{"formula": "intermetallic PdNi5", "sg": "Cmmm", "xc": "DFT-r2SCAN", "volume [Å³ per atom]": 11.3}
{"formula": "Ag2SrSiS4", "sg": "I222", "xc": "PET-MAD-S 1.6+D3(BJ) (machine-learned potential)", "bulk modulus [GPa]": 53}
{"formula": "CaPd2AsP3", "sg": "Imm2", "xc": "DFT-HSE06", "volume [Å³ per atom]": 19.7}
{"formula": "LaPtSi2", "sg": "R-3m", "xc": "DFT-r2SCAN", "calculated band gap [eV]": 0.00}
{"formula": "ThSF2", "sg": "Pmmn", "xc": "DFT-HSE06", "calculated smallest direct gap [eV]": 3.993}
{"formula": "ordered HgS0.25Se0.75", "sg": "R-3m", "xc": "rev-vdW-DF2", "volume [Å³ per atom]": 23.6}
{"formula": "Sn2HfSSe5", "sg": "P3m1", "xc": "DFT (LDA)", "remark": "doubtful: it includes the strain energy of another functional's geometry", "energy of formation [eV per atom]": -0.71}
{"formula": "intermetallic Hf2ZrGa3Al6", "sg": "Fmmm", "case": "(001) in-plane biaxial strain of +1.6%, no out-of-plane cell relaxation", "xc": "PET-MAD-S 1.6 (machine-learned potential)", "energy relative to the unstrained cell [meV/atom]": 7.762, "mean in-plane stress, positive in tension [GPa]": 4.352}
{"formula": "ordered Si0.5Ge0.5", "sg": "P4322", "case": "[001] axis strained uniaxially by +2.4%", "xc": "DFT (LDA)", "calculated smallest direct gap [eV]": 0.390}
{"formula": "rubidium silver selenide RbAgSe", "sg": "P63/mmc", "xc": "DFT-r2SCAN", "remark": "without LO-TO splitting", "top optical phonon [cm⁻¹]": 144}
{"formula": "CaO4Br2", "sg": "Ccce", "xc": "DD-RSH-CAM", "calculated smallest direct gap [eV]": 5.502}
{"formula": "B3P2Sb", "sg": "P-4m2", "xc": "DFT-HSE06", "energy of formation [eV per atom]": -0.10}